Relaxed structures from a DFT study of SiH3CH3 adsorbed on Si-terminated NbSi2(10-12) precovered with 3.9 N(CH3)2 per nm²

They can include metastable forms and reference structures, such as a clean host or a free molecule. Learned potentials proposed many of the starting structures, and made any amorphous part.

A slab (C13H42N6Nb27Si61), relaxed in rev-vdW-DF2 with the first 45 atoms held:
149
Lattice="14.3393 0 0 -4.658 10.7008 0 0 0 27.5" pbc="T T F"
Si 10.837 1.617 6
Si 6.56 2.243 6.037
Si -0.275 5.184 6
Si 9.787 5.81 6.037
Si 2.952 8.751 6
Si -1.325 9.377 6.037
Si 13.782 0.504 6.487
Si 2.67 4.071 6.487
Si 5.897 7.638 6.487
Nb 8.364 0.541 6.881
Si 4.105 1.081 6.863
Nb 11.592 4.108 6.881
Si 7.332 4.648 6.863
Nb 0.479 7.674 6.881
Si 10.559 8.215 6.863
Nb 0.284 2.986 7.313
Nb 3.511 6.553 7.313
Nb 6.738 10.12 7.313
Nb 1.702 0.082 7.744
Nb 4.929 3.648 7.744
Nb 8.156 7.215 7.744
Si 9.119 3.031 7.763
Si -1.993 6.598 7.763
Si 1.234 10.165 7.763
Si 12.238 1.901 8.138
Si 1.126 5.468 8.138
Si 4.353 9.035 8.138
Si 6.803 2.023 8.588
Si 2.526 2.649 8.626
Si 10.03 5.59 8.588
Si 5.753 6.216 8.626
Si -1.082 9.157 8.588
Si 8.981 9.783 8.626
Si 9.748 0.911 9.076
Si -1.364 4.478 9.076
Si 1.863 8.045 9.076
Nb 4.331 0.947 9.47
Si 0.071 1.487 9.451
Nb 7.558 4.514 9.47
Si 3.298 5.054 9.451
Nb 10.785 8.081 9.47
Si 6.525 8.621 9.451
Nb 10.589 3.393 9.901
Nb -0.523 6.96 9.901
Nb 2.704 10.526 9.901
Nb 12.004 0.503 10.306
Si 5.101 3.432 10.336
Nb 0.892 4.068 10.308
Si 8.3 7 10.307
Nb 4.116 7.639 10.302
Si -2.811 10.576 10.313
Si 8.215 2.291 10.729
Si 11.448 5.864 10.702
Si 0.322 9.437 10.704
Si 2.712 2.435 11.186
Si 12.842 3.06 11.176
Si 5.919 5.969 11.204
Si 1.726 6.628 11.178
Si 4.956 10.201 11.171
Si 9.16 9.602 11.314
Si 5.706 1.338 11.671
Si 8.966 4.905 11.693
Si -2.151 8.456 11.757
Nb 0.324 1.387 11.993
Nb 3.531 4.937 12.01
Nb 6.749 8.527 12.044
Si -0.714 5.433 12.147
Si 10.459 1.87 12.205
Si 2.624 8.932 12.233
Nb 3.354 0.219 12.355
Nb 9.777 7.344 12.368
Nb 6.543 3.752 12.554
Nb 11.227 4.397 12.837
Si 12.277 0.325 12.912
Nb 7.943 0.87 12.921
Si 1.09 3.894 12.928
Si 4.41 7.357 12.918
Nb 0.114 7.901 12.887
Si 4.073 2.633 13.142
Si 7.363 6.259 13.105
Si -3.666 9.855 13.31
Si 0.995 10.291 13.415
Si 8.928 3.261 13.478
Si -2.3 6.78 13.566
Si 13.082 2.628 13.819
Si 1.91 6.179 13.77
Si 5.02 9.782 13.794
H 6.221 3.777 14.457
H 7.984 0.945 14.774
N 9.902 3.982 14.83
Si 6.802 2.271 14.906
H 9.046 5.923 14.944
N -1.075 7.283 14.85
H -0.81 5.203 15.095
H 7.003 8.265 15.123
H -1.347 9.349 15.137
N -3.765 9.852 15.065
H 1.825 1.032 15.224
H 9.273 8.211 15.19
H 10.628 2.046 15.257
H 2.912 3.936 15.411
H 12.316 0.382 15.521
N -0.894 2.164 15.511
N 2.39 5.979 15.455
N 5.35 9.518 15.5
C 9.439 5.143 15.607
H 4.612 1.129 15.651
C -0.814 6.113 15.707
C -1.072 8.468 15.715
C 10.411 2.985 15.781
H 2.121 8.048 15.76
C 9.943 8.798 15.837
C 1.538 0.185 15.865
H 7.701 2.903 15.936
H 0.496 3.712 15.852
H 4.239 5.021 15.908
C 3.142 4.852 15.975
C 6.363 8.583 15.958
C 5.475 1.625 16.11
H -0.057 8.616 16.119
C 12.759 1.105 16.223
H 11.332 3.369 16.244
H 10.294 5.565 16.163
H 0.159 6.208 16.208
C 2.653 7.193 16.208
H 3.734 7.435 16.203
H 8.479 0.048 16.272
H 8.651 4.846 16.323
H 10.667 8.095 16.293
C -0.186 3.056 16.412
H 5.912 7.673 16.406
H -2.213 10.526 16.383
H -1.614 6.022 16.467
H 9.663 2.783 16.568
H -1.76 8.335 16.569
C 4.645 10.116 16.619
H 0.865 0.548 16.65
H 5.115 2.473 16.716
H 7 9.053 16.73
H 9.339 9.221 16.659
H 5.976 0.912 16.788
H 13.453 0.564 16.886
H 11.95 1.478 16.881
H -0.867 3.693 17.016
H 2.886 4.68 17.038
H 0.422 2.475 17.128
H 9.987 0.035 17.232
H 2.333 7.084 17.263
H 4.227 9.335 17.284

A slab (C13H42N6Nb27Si61), relaxed in rev-vdW-DF2 with the first 45 atoms held:
149
Lattice="14.3393 0 0 -4.658 10.7008 0 0 0 27.5" pbc="T T F"
Si 10.837 1.617 6
Si 6.56 2.243 6.037
Si -0.275 5.184 6
Si 9.787 5.81 6.037
Si 2.952 8.751 6
Si -1.325 9.377 6.037
Si 13.782 0.504 6.487
Si 2.67 4.071 6.487
Si 5.897 7.638 6.487
Nb 8.364 0.541 6.881
Si 4.105 1.081 6.863
Nb 11.592 4.108 6.881
Si 7.332 4.648 6.863
Nb 0.479 7.674 6.881
Si 10.559 8.215 6.863
Nb 0.284 2.986 7.313
Nb 3.511 6.553 7.313
Nb 6.738 10.12 7.313
Nb 1.702 0.082 7.744
Nb 4.929 3.648 7.744
Nb 8.156 7.215 7.744
Si 9.119 3.031 7.763
Si -1.993 6.598 7.763
Si 1.234 10.165 7.763
Si 12.238 1.901 8.138
Si 1.126 5.468 8.138
Si 4.353 9.035 8.138
Si 6.803 2.023 8.588
Si 2.526 2.649 8.626
Si 10.03 5.59 8.588
Si 5.753 6.216 8.626
Si -1.082 9.157 8.588
Si 8.981 9.783 8.626
Si 9.748 0.911 9.076
Si -1.364 4.478 9.076
Si 1.863 8.045 9.076
Nb 4.331 0.947 9.47
Si 0.071 1.487 9.451
Nb 7.558 4.514 9.47
Si 3.298 5.054 9.451
Nb 10.785 8.081 9.47
Si 6.525 8.621 9.451
Nb 10.589 3.393 9.901
Nb -0.523 6.96 9.901
Nb 2.704 10.526 9.901
Nb 12.005 0.507 10.305
Si 5.073 3.421 10.299
Nb 0.889 4.072 10.303
Si 8.318 7.015 10.306
Nb 4.118 7.632 10.297
Si -2.796 10.555 10.309
Si 8.229 2.286 10.709
Si 11.452 5.85 10.725
Si 0.333 9.418 10.729
Si 4.937 10.182 11.13
Si 2.702 2.44 11.225
Si 12.826 3.063 11.197
Si 1.727 6.63 11.202
Si 9.172 9.583 11.207
Si 5.925 6.041 11.296
Si 5.709 1.318 11.72
Si 8.979 4.894 11.743
Si -2.139 8.458 11.73
Nb 0.312 1.383 12.013
Nb 3.545 4.944 12.009
Nb 6.784 8.549 11.98
Si 10.412 1.884 12.19
Si -0.715 5.452 12.208
Si 2.53 9.022 12.201
Nb 6.554 3.778 12.343
Nb 3.331 0.224 12.39
Nb 9.806 7.365 12.37
Si 12.259 0.359 12.918
Nb 7.947 0.846 12.879
Si 1.1 3.874 12.896
Nb 11.22 4.362 12.909
Si 4.349 7.425 12.928
Nb 0.109 7.937 12.898
Si 4.149 2.669 13.141
Si -3.753 9.782 13.137
Si 7.403 6.322 13.245
Si 5.147 9.883 13.51
Si 8.8 3.233 13.555
Si -2.301 6.794 13.584
Si 0.936 10.316 13.597
Si 13.11 2.697 13.848
Si 1.853 6.081 13.841
N 6.696 0.398 14.86
N 9.919 3.803 14.894
N 6.976 6.33 14.944
N -1.241 7.566 14.873
H 6.271 4.353 15.026
H -2.015 9.551 14.971
H 10.491 1.757 15.139
H 5.661 2.242 15.07
H 2.378 3.54 15.244
H 9.395 5.838 15.222
H 2.971 9.227 15.216
H -0.039 0.344 15.338
H -0.479 5.645 15.342
H 7.712 8.276 15.271
N -0.788 2.312 15.519
N 2.304 5.633 15.494
H 5.088 5.581 15.54
C 6.16 5.31 15.563
C -1.691 8.742 15.638
C 6.181 1.501 15.689
H 1.218 1.561 15.65
C 10.209 2.626 15.748
C 7.047 7.536 15.742
C 9.644 4.94 15.791
C 2.651 10.114 15.775
C 0.17 1.278 15.881
C -0.817 6.552 15.854
H 6.044 8.004 15.858
C 2.628 4.31 15.987
H 7.02 2 16.205
H 3.702 4.2 16.238
H 2.103 7.611 16.151
H -0.847 9.119 16.243
H 9.317 2.362 16.349
H -1.673 4.063 16.261
H -2.528 8.479 16.314
H 3.535 10.561 16.262
H 5.47 1.121 16.448
H 11.025 2.86 16.439
H 10.547 5.142 16.392
H 8.814 4.705 16.485
H -1.656 6.3 16.531
C 2.53 6.66 16.491
H 0.008 6.947 16.463
C -0.951 3.299 16.572
H 6.46 5.149 16.619
H 1.926 9.815 16.557
H 11.968 0.526 16.696
H 3.61 6.822 16.693
H -0.003 3.812 16.818
H 7.432 7.302 16.754
H 2.057 4.094 16.911
H 0.105 1.073 16.963
H 6.204 9.887 17.073
H 13.023 2.822 17.503
H 2.055 6.388 17.454
C 6.873 10.638 17.517
H 9.186 9.078 17.714
H 10.919 0.611 18.136
Si 8.208 9.828 18.559
H 13.625 0.158 19.331
H 7.608 8.87 19.537

A slab (C13H42N6Nb27Si61), relaxed in rev-vdW-DF2 with the first 45 atoms held:
149
Lattice="14.3393 0 0 -4.658 10.7008 0 0 0 27.5" pbc="T T F"
Si 10.837 1.617 6
Si 6.56 2.243 6.037
Si -0.275 5.184 6
Si 9.787 5.81 6.037
Si 2.952 8.751 6
Si -1.325 9.377 6.037
Si 13.782 0.504 6.487
Si 2.67 4.071 6.487
Si 5.897 7.638 6.487
Nb 8.364 0.541 6.881
Si 4.105 1.081 6.863
Nb 11.592 4.108 6.881
Si 7.332 4.648 6.863
Nb 0.479 7.674 6.881
Si 10.559 8.215 6.863
Nb 0.284 2.986 7.313
Nb 3.511 6.553 7.313
Nb 6.738 10.12 7.313
Nb 1.702 0.082 7.744
Nb 4.929 3.648 7.744
Nb 8.156 7.215 7.744
Si 9.119 3.031 7.763
Si -1.993 6.598 7.763
Si 1.234 10.165 7.763
Si 12.238 1.901 8.138
Si 1.126 5.468 8.138
Si 4.353 9.035 8.138
Si 6.803 2.023 8.588
Si 2.526 2.649 8.626
Si 10.03 5.59 8.588
Si 5.753 6.216 8.626
Si -1.082 9.157 8.588
Si 8.981 9.783 8.626
Si 9.748 0.911 9.076
Si -1.364 4.478 9.076
Si 1.863 8.045 9.076
Nb 4.331 0.947 9.47
Si 0.071 1.487 9.451
Nb 7.558 4.514 9.47
Si 3.298 5.054 9.451
Nb 10.785 8.081 9.47
Si 6.525 8.621 9.451
Nb 10.589 3.393 9.901
Nb -0.523 6.96 9.901
Nb 2.704 10.526 9.901
Nb 12.005 0.506 10.303
Si 5.073 3.422 10.299
Nb 0.889 4.072 10.303
Si 8.318 7.015 10.307
Nb 4.118 7.631 10.298
Si -2.797 10.555 10.309
Si 8.228 2.287 10.709
Si 11.452 5.849 10.726
Si 0.333 9.418 10.729
Si 4.936 10.181 11.131
Si 2.702 2.442 11.226
Si 12.827 3.063 11.198
Si 1.727 6.628 11.203
Si 9.173 9.583 11.207
Si 5.927 6.042 11.299
Si 5.709 1.319 11.719
Si 8.981 4.893 11.742
Si -2.139 8.46 11.731
Nb 0.313 1.381 12.013
Nb 3.547 4.945 12.008
Nb 6.785 8.548 11.981
Si 10.409 1.884 12.189
Si -0.715 5.45 12.208
Si 2.529 9.022 12.201
Nb 6.554 3.78 12.345
Nb 3.331 0.226 12.39
Nb 9.807 7.365 12.369
Si 12.248 0.344 12.91
Nb 7.948 0.845 12.877
Si 1.096 3.862 12.898
Nb 11.219 4.358 12.909
Si 4.345 7.421 12.932
Nb 0.109 7.936 12.898
Si 4.15 2.671 13.143
Si -3.75 9.784 13.138
Si 7.408 6.319 13.25
Si 5.133 9.866 13.511
Si 8.797 3.235 13.558
Si -2.299 6.791 13.582
Si 0.934 10.317 13.594
Si 13.057 2.634 13.845
Si 1.839 6.065 13.835
N 6.694 0.399 14.857
N 9.921 3.796 14.898
N -1.24 7.563 14.873
N 7.011 6.355 14.956
H -2.016 9.548 14.966
H 10.473 1.745 15.145
H 5.677 2.252 15.067
H 6.243 4.403 15.067
H 9.417 5.836 15.228
H 7.814 8.282 15.241
H 2.961 9.223 15.213
H 14.091 0.251 15.273
H 2.305 3.521 15.265
H -0.471 5.646 15.352
N -0.884 2.246 15.519
N 2.287 5.62 15.49
C 6.184 5.364 15.606
H 5.12 5.668 15.616
C -1.69 8.741 15.634
C 6.184 1.504 15.687
C 7.144 7.566 15.741
C 10.197 2.616 15.752
C 9.659 4.936 15.797
C 2.651 10.116 15.77
C -0.814 6.554 15.858
H 6.162 8.068 15.882
C -0.116 1.097 15.961
H 0.972 1.313 16.021
C 2.618 4.296 15.98
H 2.102 7.602 16.138
H 7.026 1.992 16.209
H -1.627 4.077 16.216
H 3.702 4.167 16.166
H -0.846 9.121 16.238
H 3.542 10.561 16.243
H -2.526 8.478 16.312
H 5.465 1.128 16.44
H 9.3 2.362 16.35
H 11.013 2.839 16.447
H 10.566 5.128 16.395
C -0.973 3.263 16.549
H 8.829 4.708 16.493
H -1.654 6.302 16.535
C 2.529 6.651 16.478
H 0.008 6.955 16.467
H 1.932 9.824 16.561
H 6.377 10.573 16.603
H 6.511 5.197 16.652
H 3.612 6.813 16.665
H 7.555 7.333 16.744
H 0.016 3.697 16.795
H 2.097 4.106 16.939
H 13.885 0.781 16.965
H 2.066 6.387 17.45
H 12.954 2.837 17.485
Si 6.485 10.341 18.075
H 4.958 8.373 18.165
H 7.774 9.636 18.35
H 4.087 9.867 18.58
C 5.035 9.326 18.708
H 11.188 0.97 18.759
H 5.154 9.1 19.778

A slab (C13H42N6Nb27Si61), relaxed in rev-vdW-DF2 with the first 45 atoms held:
149
Lattice="14.3393 0 0 -4.658 10.7008 0 0 0 27.5" pbc="T T F"
Si 10.837 1.617 6
Si 6.56 2.243 6.037
Si -0.275 5.184 6
Si 9.787 5.81 6.037
Si 2.952 8.751 6
Si -1.325 9.377 6.037
Si 13.782 0.504 6.487
Si 2.67 4.071 6.487
Si 5.897 7.638 6.487
Nb 8.364 0.541 6.881
Si 4.105 1.081 6.863
Nb 11.592 4.108 6.881
Si 7.332 4.648 6.863
Nb 0.479 7.674 6.881
Si 10.559 8.215 6.863
Nb 0.284 2.986 7.313
Nb 3.511 6.553 7.313
Nb 6.738 10.12 7.313
Nb 1.702 0.082 7.744
Nb 4.929 3.648 7.744
Nb 8.156 7.215 7.744
Si 9.119 3.031 7.763
Si -1.993 6.598 7.763
Si 1.234 10.165 7.763
Si 12.238 1.901 8.138
Si 1.126 5.468 8.138
Si 4.353 9.035 8.138
Si 6.803 2.023 8.588
Si 2.526 2.649 8.626
Si 10.03 5.59 8.588
Si 5.753 6.216 8.626
Si -1.082 9.157 8.588
Si 8.981 9.783 8.626
Si 9.748 0.911 9.076
Si -1.364 4.478 9.076
Si 1.863 8.045 9.076
Nb 4.331 0.947 9.47
Si 0.071 1.487 9.451
Nb 7.558 4.514 9.47
Si 3.298 5.054 9.451
Nb 10.785 8.081 9.47
Si 6.525 8.621 9.451
Nb 10.589 3.393 9.901
Nb -0.523 6.96 9.901
Nb 2.704 10.526 9.901
Nb 12.005 0.5 10.308
Si 5.101 3.435 10.335
Nb 0.896 4.071 10.287
Si 8.302 6.996 10.311
Nb 4.12 7.644 10.291
Si -2.816 10.581 10.319
Si 8.217 2.288 10.721
Si 11.449 5.849 10.712
Si 0.317 9.439 10.704
Si 2.708 2.433 11.18
Si 12.838 3.057 11.197
Si 5.92 5.964 11.199
Si 1.725 6.638 11.16
Si 4.964 10.209 11.161
Si 9.143 9.585 11.319
Si 5.682 1.338 11.672
Si 8.973 4.888 11.707
Si -2.174 8.46 11.79
Nb 0.318 1.391 12
Nb 3.525 4.949 12.019
Nb 6.737 8.518 12.043
Si -0.708 5.454 12.137
Si 10.486 1.849 12.202
Si 2.621 8.947 12.227
Nb 3.336 0.22 12.376
Nb 9.788 7.31 12.364
Nb 6.544 3.741 12.544
Nb 7.923 0.864 12.906
Si 1.165 4.042 12.864
Nb 11.256 4.382 12.885
Si 4.433 7.411 12.884
Nb 0.122 7.929 12.884
Si 12.324 0.361 12.955
Si 7.355 6.246 13.107
Si 4.051 2.645 13.151
Si -3.732 9.871 13.284
Si 0.988 10.304 13.428
Si 8.937 3.209 13.454
Si -2.25 6.751 13.58
Si 2.157 6.508 13.797
Si 5.079 9.881 13.785
Si -0.823 3.111 13.949
H 6.232 3.741 14.455
H 8.059 0.923 14.744
N 9.899 3.876 14.832
H 9.21 7.758 14.759
Si 6.781 2.227 14.891
N -1.071 7.379 14.863
H 8.9 5.735 15.016
N -4.075 9.571 14.977
H 1.913 3.101 15.069
H 7.004 8.333 15.067
H -1.619 9.416 15.123
H 10.836 2.007 15.203
H 3.807 4.588 15.238
H -0.49 5.357 15.186
H 1.23 0.775 15.539
N 2.66 6.34 15.477
C 9.801 8.316 15.514
N 5.386 9.607 15.494
N -0.134 2.867 15.582
C 9.398 4.992 15.649
H 4.567 1.127 15.652
C -1.238 8.575 15.707
C 10.403 2.852 15.758
H 4.736 5.993 15.814
C -0.68 6.27 15.76
H 7.681 2.837 15.931
C 1.235 3.226 15.93
C 3.753 5.476 15.884
H 10.618 7.654 15.86
H 1.823 8.223 15.927
C 6.528 8.828 15.923
C -3.819 10.563 16.001
C 5.448 1.6 16.102
H -0.26 8.858 16.128
H 10.248 5.47 16.163
H 8.537 0.132 16.326
H 1.323 4.274 16.274
H 0.23 6.537 16.312
C 2.545 7.503 16.344
H 9.59 2.486 16.408
H 11.168 3.318 16.386
H 8.676 4.63 16.403
H 3.516 8.021 16.427
H 9.128 8.482 16.374
H 7.279 9.48 16.413
H 14.244 0.109 16.536
H -1.492 6.067 16.487
H -1.921 8.36 16.55
H 12.606 1.889 16.559
C 4.784 10.291 16.623
H 5.116 2.452 16.718
H 1.611 2.569 16.736
H 6.231 8.047 16.652
H 5.943 0.872 16.77
C -0.905 2.574 16.778
H -3.09 10.205 16.753
H 3.615 5.143 16.931
H 10.151 0.31 17.08
H -1.312 3.485 17.264
H 2.219 7.216 17.364
H 4.51 9.565 17.413
H -0.261 2.081 17.524

A slab (C13H42N6Nb27Si61), relaxed in rev-vdW-DF2 with the first 45 atoms held:
149
Lattice="14.3393 0 0 -4.658 10.7008 0 0 0 27.5" pbc="T T F"
Si 10.837 1.617 6
Si 6.56 2.243 6.037
Si -0.275 5.184 6
Si 9.787 5.81 6.037
Si 2.952 8.751 6
Si -1.325 9.377 6.037
Si 13.782 0.504 6.487
Si 2.67 4.071 6.487
Si 5.897 7.638 6.487
Nb 8.364 0.541 6.881
Si 4.105 1.081 6.863
Nb 11.592 4.108 6.881
Si 7.332 4.648 6.863
Nb 0.479 7.674 6.881
Si 10.559 8.215 6.863
Nb 0.284 2.986 7.313
Nb 3.511 6.553 7.313
Nb 6.738 10.12 7.313
Nb 1.702 0.082 7.744
Nb 4.929 3.648 7.744
Nb 8.156 7.215 7.744
Si 9.119 3.031 7.763
Si -1.993 6.598 7.763
Si 1.234 10.165 7.763
Si 12.238 1.901 8.138
Si 1.126 5.468 8.138
Si 4.353 9.035 8.138
Si 6.803 2.023 8.588
Si 2.526 2.649 8.626
Si 10.03 5.59 8.588
Si 5.753 6.216 8.626
Si -1.082 9.157 8.588
Si 8.981 9.783 8.626
Si 9.748 0.911 9.076
Si -1.364 4.478 9.076
Si 1.863 8.045 9.076
Nb 4.331 0.947 9.47
Si 0.071 1.487 9.451
Nb 7.558 4.514 9.47
Si 3.298 5.054 9.451
Nb 10.785 8.081 9.47
Si 6.525 8.621 9.451
Nb 10.589 3.393 9.901
Nb -0.523 6.96 9.901
Nb 2.704 10.526 9.901
Nb 12.008 0.493 10.293
Si 5.101 3.435 10.336
Nb 0.894 4.073 10.283
Si 8.3 6.988 10.315
Nb 4.123 7.642 10.295
Si -2.822 10.585 10.327
Si 8.215 2.281 10.704
Si 11.45 5.848 10.721
Si 0.314 9.444 10.711
Si 2.699 2.426 11.178
Si 12.835 3.059 11.194
Si 5.934 5.957 11.198
Si 1.723 6.637 11.162
Si 4.975 10.22 11.195
Si 9.141 9.57 11.291
Si 5.666 1.336 11.673
Si 8.965 4.876 11.732
Si -2.183 8.474 11.783
Nb 0.305 1.398 12.005
Nb 3.521 4.948 12.019
Nb 6.735 8.51 12.04
Si 10.49 1.843 12.136
Si -0.696 5.463 12.166
Si 2.606 8.956 12.219
Nb 3.326 0.227 12.391
Nb 9.785 7.3 12.375
Nb 6.548 3.732 12.545
Nb 7.916 0.845 12.846
Si 1.19 4.015 12.848
Si 12.33 0.336 12.93
Nb 11.263 4.37 12.904
Si 4.396 7.371 12.873
Nb 0.116 7.957 12.881
Si 4.058 2.65 13.137
Si 7.347 6.236 13.126
Si -3.829 9.886 13.299
Si 8.937 3.146 13.453
Si 0.998 10.338 13.474
Si -2.261 6.776 13.57
Si 2.089 6.465 13.805
Si 4.954 9.67 13.784
Si -0.831 3.225 13.951
H 8.991 0.476 14.303
H 6.381 3.685 14.514
H 9.197 7.571 14.629
N -1.142 7.532 14.842
Si 6.635 2.108 14.875
N 9.935 3.708 14.856
N 9.964 9.524 14.938
H -1.79 9.563 14.988
H 10.855 1.797 15.066
H 1.803 2.538 15.055
H 3.758 4.492 15.21
H 8.909 5.536 15.152
H 6.673 7.917 15.19
H -0.455 5.571 15.296
C 9.683 8.194 15.416
H 0.263 0.827 15.517
N 2.608 6.24 15.475
N 5.199 9.388 15.506
N -0.159 3.16 15.593
C -1.394 8.761 15.621
H 4.283 1.378 15.697
C 10.391 2.575 15.689
C 9.439 4.776 15.74
H 4.705 5.914 15.695
C 3.733 5.394 15.836
C -0.746 6.492 15.812
H 10.564 7.636 15.786
H 7.67 2.449 15.919
C 1.252 2.959 15.909
H 1.783 8.117 15.987
C 6.222 8.496 16.008
C -4.419 10.534 15.974
C 5.234 1.716 16.126
H -0.441 9.108 16.053
H 8.472 0.115 16.221
H 9.538 2.15 16.238
H 1.711 3.922 16.192
H 8.945 8.227 16.237
H 10.289 5.254 16.257
H 11.124 2.923 16.42
H 0.102 6.843 16.414
C 2.482 7.366 16.389
H 8.741 4.367 16.493
H -1.589 6.28 16.497
H 3.456 7.865 16.518
H -2.098 8.562 16.451
H 7.024 9.075 16.509
H 8.976 10.457 16.546
H 12.524 4.014 16.575
C 4.628 10.177 16.583
H 5.054 2.609 16.746
H -3.581 10.446 16.697
H 5.624 0.92 16.786
H 1.37 2.261 16.759
C -0.883 3.491 16.807
H 5.811 7.787 16.753
H 3.658 5.085 16.896
H 10.055 0.114 17.062
H -1.111 2.591 17.415
H -0.275 4.167 17.436
H 2.128 7.038 17.387
H 4.222 9.518 17.374

A slab (C13H42N6Nb27Si61), relaxed in rev-vdW-DF2 with the first 45 atoms held:
149
Lattice="14.3393 0 0 -4.658 10.7008 0 0 0 27.5" pbc="T T F"
Si 10.837 1.617 6
Si 6.56 2.243 6.037
Si -0.275 5.184 6
Si 9.787 5.81 6.037
Si 2.952 8.751 6
Si -1.325 9.377 6.037
Si 13.782 0.504 6.487
Si 2.67 4.071 6.487
Si 5.897 7.638 6.487
Nb 8.364 0.541 6.881
Si 4.105 1.081 6.863
Nb 11.592 4.108 6.881
Si 7.332 4.648 6.863
Nb 0.479 7.674 6.881
Si 10.559 8.215 6.863
Nb 0.284 2.986 7.313
Nb 3.511 6.553 7.313
Nb 6.738 10.12 7.313
Nb 1.702 0.082 7.744
Nb 4.929 3.648 7.744
Nb 8.156 7.215 7.744
Si 9.119 3.031 7.763
Si -1.993 6.598 7.763
Si 1.234 10.165 7.763
Si 12.238 1.901 8.138
Si 1.126 5.468 8.138
Si 4.353 9.035 8.138
Si 6.803 2.023 8.588
Si 2.526 2.649 8.626
Si 10.03 5.59 8.588
Si 5.753 6.216 8.626
Si -1.082 9.157 8.588
Si 8.981 9.783 8.626
Si 9.748 0.911 9.076
Si -1.364 4.478 9.076
Si 1.863 8.045 9.076
Nb 4.331 0.947 9.47
Si 0.071 1.487 9.451
Nb 7.558 4.514 9.47
Si 3.298 5.054 9.451
Nb 10.785 8.081 9.47
Si 6.525 8.621 9.451
Nb 10.589 3.393 9.901
Nb -0.523 6.96 9.901
Nb 2.704 10.526 9.901
Nb 12.004 0.503 10.294
Si 5.073 3.422 10.3
Nb 0.889 4.072 10.306
Si 8.319 7.014 10.307
Nb 4.117 7.63 10.297
Si -2.798 10.557 10.31
Si 8.227 2.287 10.709
Si 11.451 5.849 10.726
Si 0.331 9.419 10.73
Si 4.935 10.179 11.131
Si 2.704 2.443 11.228
Si 12.83 3.062 11.201
Si 1.726 6.628 11.203
Si 9.178 9.585 11.211
Si 5.929 6.043 11.302
Si 5.712 1.319 11.721
Si 8.982 4.893 11.744
Si -2.142 8.464 11.735
Nb 0.315 1.378 12.012
Nb 3.549 4.946 12.009
Nb 6.785 8.547 11.978
Si 10.402 1.888 12.184
Si -0.714 5.447 12.204
Si 2.526 9.023 12.202
Nb 6.553 3.782 12.348
Nb 3.333 0.227 12.393
Nb 9.805 7.366 12.369
Si 12.228 0.322 12.882
Nb 7.953 0.844 12.877
Si 1.094 3.847 12.909
Nb 11.219 4.352 12.908
Si 4.339 7.416 12.932
Nb 0.108 7.935 12.899
Si 4.154 2.672 13.144
Si -3.747 9.789 13.152
Si 7.406 6.321 13.263
Si 5.112 9.839 13.511
Si 8.793 3.237 13.569
Si -2.3 6.785 13.572
Si 0.936 10.322 13.604
Si 12.98 2.535 13.838
Si 1.827 6.06 13.829
N 6.71 0.408 14.856
N 9.924 3.808 14.9
N -1.244 7.533 14.876
N 7.015 6.403 14.971
H -2.002 9.523 14.987
H 5.708 2.273 15.051
H 6.094 4.516 15.08
H 10.451 1.754 15.19
H 9.426 5.853 15.198
H 7.921 8.287 15.214
H 2.954 9.225 15.232
H 8.87 10.678 15.182
H 2.361 3.546 15.282
H -0.478 5.61 15.333
N 13.351 2.056 15.496
N 2.277 5.645 15.489
C -1.683 8.708 15.647
C 6.228 1.535 15.673
C 6.173 5.451 15.657
C 10.214 2.649 15.779
C 9.67 4.962 15.781
H 5.147 5.845 15.785
C 7.248 7.603 15.752
C 2.649 10.123 15.781
C 13.737 0.735 15.949
C -0.837 6.506 15.851
C 2.646 4.337 15.991
H 6.3 8.147 15.957
H 2.001 7.619 16.125
H 0.477 0.678 16.192
H 7.086 2.031 16.159
H -1.276 4 16.228
H 3.733 4.242 16.185
H -2.522 8.446 16.322
H -0.835 9.073 16.254
H 3.54 10.561 16.262
H 9.336 2.433 16.417
H 11.063 2.885 16.431
H 10.583 5.162 16.367
H 5.533 1.178 16.455
C -0.839 3.045 16.543
H 8.845 4.748 16.487
H -1.691 6.237 16.504
C 2.471 6.691 16.472
H -0.031 6.896 16.488
H 1.919 9.844 16.566
H 2.878 1.097 16.694
H 6.575 5.211 16.663
H 3.543 6.903 16.663
H 7.707 7.346 16.729
H 0.223 3.217 16.803
H 13.165 0.464 16.86
H 2.128 4.141 16.95
H 2.016 6.409 17.442
H 12.985 2.718 17.47
Si 3.09 0.953 18.166
H -0.45 10.682 18.381
H -3.451 10.086 18.605
H 3.521 2.277 18.709
H 0.71 1.064 18.9
C 1.534 0.348 19.025
H 1.707 0.209 20.101
